CsIrPbH6 in R3m, rhombohedral was studied in r²SCAN, where its cell volume per atom equals 16.5 Å³/atom.
WAsSe in Amm2, orthorhombic was studied in r²SCAN, where its cell volume per atom equals 20.3 Å³/atom.
Yb3InN in Pm-3m, cubic was studied in r²SCAN, where its cell volume per atom equals 22.1 Å³/atom.
Within r²SCAN+rVV10, SiTe in Cmc2_1, orthorhombic is found to have a cell volume per atom of 28.7 Å³/atom.